First-principles data

* Σ33 (441)[1-10] symmetric tilt grain boundary in rock-salt MgO: r2SCAN (remark: not checked against measurements) grain boundary energy per unit area 2.248 J m⁻², grain boundary excess volume per unit area 0.26 angstrom
* InGaZnO4 (P2/m), W on In's site next to a vacancy of Ga, Ga and Zn ordered in rows, charge +1, spin 1/2, on the In site with 6 O at a mean 2.19 Å, about C1 symmetry, nucleus: In with 6 O at 2.14 to 2.21 Å, 4.85 Å from the atom with the most spin: PBEsol on HSE06 geometries (remark: not fully relaxed) quadrupolar coupling constant C_Q of ¹¹⁵In 203 MHz, spin density integrated over the atom's Voronoi cell 0.000 electrons
* rupture of the Si–Ge linkage of Si(GeH3)(OH)2-GeH3 (a molecular model of SiGe) on attack by HF together with CH3COOH in water, microsolvated by 3 additional H2O, c(preassociated etchant) = 1 mol/L, associative path: ωB97M-V/SMD//B3LYP-D4 (remark: this method missed its lab check; ωB97M-V's barriers for Ge and SiGe are far above those from measured etch rates) maximum Gibbs energy rise from the reactants or any minimum to a later transition state at 25 °C 52.1 kJ mol⁻¹, log10 of the Eyring rate constant per bond (s⁻¹) at 25 °C and 1 M preassociated etchant 3.7
* N_O in amorphous In-Ga-Zn-O (In:Ga:Zn = 4:2:3), O site with d(O–Ga) = 1.85 Å and d(O–In) = 2.09, 2.14 Å in the defect-free cell, ε_F at CBM, μ = ½E(N2) and ½E(O2): DD-PBE0 (remark: a learned potential made the glass; not checked against measurements, and a related check on crystals missed; one site in one model) defect formation energy E^f[X^q] for q = +1 6.16 eV
* surface reaction CH2CH_ads → CH2_ads + CH_ads at the Co/Si-terminated (100) surface of CoSi: harmonic transition-state theory on RPBE//rev-vdW-DF2 log10(k_1/s⁻¹), forward step, T = 200 °C -3.7, log10(k_1/s⁻¹), forward step, T = 300 °C -0.8, log10(k_1/s⁻¹), forward step, T = 400 °C 1.3, lg(k_rev/s⁻¹) at 300 °C, site-normalised, unit coverages 5.6
* CH3C(C)CHC(CH2)CH3 adsorbed on Ru(0001): RPBE//rev-vdW-DF2 (remark: the same calculation in rev-vdW-DF2 missed its lab check) reaction energy of formation from gaseous CH4 and gaseous H2 7.08 eV
* Cu (Fm-3m), cleavage through a sheet of P on Cu sites in the (111) plane, 4.52 P per nm² or 1 per 4 primitive cells of the plane, neutral cell, cut between atomic planes 2.06 Å apart: r²SCAN+rVV10 on r²SCAN geometries (remark: not checked against measurements) W_sep(with P) − W_sep(pure) per P atom for rigid cleavage -0.96 eV, critical stress σ_c for rigid cleavage, estimated at the r²SCAN peak-stress opening 19.8 GPa, relative shift of the maximum traction from the pure-crystal value, estimated at the opening of maximum traction in r2SCAN -17.8 %
* amorphous SiO2 with 4.1 OH/nm², reaction O-H* + O-MoOCl3* → (O)2MoOCl2* + HCl (later ligand exchange; following O-H* + MoOCl4 → O-MoOCl3* + HCl; the grafted Mo is bonded to one O and one OH of the surface), 1.45 nm² surface cell: transition-state theory on HSE06-D3(BJ)//r²SCAN+rVV10 (remark: r2SCAN+rVV10 missed its lab check on barriers; one patch of a glass that a learned potential made) decadic logarithm of the kinetic constant for passing over the barrier, k in s⁻¹, at 100 °C -1.1, decadic logarithm of the kinetic constant for passing over the barrier, k in s⁻¹, at 200 °C 1.8, decadic logarithm of the kinetic constant for passing over the barrier, k in s⁻¹, at 300 °C 3.6, decadic logarithm of the kinetic constant for passing over the barrier, k in s⁻¹, at 400 °C 4.9
* CCHCHCHCCHCH2CO* on Rh(211): r²SCAN+rVV10//rev-vdW-DF2 (remark: the same calculation in rev-vdW-DF2 missed its lab check; the slab's lower magnetic state isn't used) formation energy relative to CH4(g), H2O(g) and H2(g) 7.66 eV
* gas-phase reaction SiCl2(NH3) → SiCl2 + NH3: a collision-limit estimate on ωB97M-V//PBE0-D3(BJ) (remark: not checked against measurements) upper-bound log10 k(p→∞) at 200 °C, with k in s⁻¹ 7.8, upper-bound log10 k(p→∞) at 300 °C, with k in s⁻¹ 9.4, upper-bound log10 k(p→∞) at 400 °C, with k in s⁻¹ 10.5
* gaseous AsMe2, name: dimethylarsenic: ωB97M-V without VV10//ωB97X-D3(BJ) electric dipole moment 1.03 D
* the reaction Ru(cyclo[C(CHCH3)CHCHCHCH])* → Ru* + cyclo[C(CHCH3)CHCHCHCH]* on Al-terminated RuAl(100) precovered with 7.4 Al per nm², 1.07 nm² cell: r²SCAN+rVV10//rev-vdW-DF2 (remark: the same calculation in rev-vdW-DF2 missed its lab check on clean surfaces' barriers; a lower path, on which other bonds change too, may exist; only an estimate, as no saddle converged) energy barrier for the surface reaction from the adsorbed initial state 2.33 eV